SiHOC(CH3)(CHC(CH3)(O)) adsorbed on Ru(0001) by r2SCAN+rVV10//rev-vdW-DF2 (remark: the same calculation in rev-vdW-DF2 missed its lab check) => formation energy relative to CH$_4$(g), H$_2$O(g), SiH$_4$(g) and H$_2$(g) 2.21 eV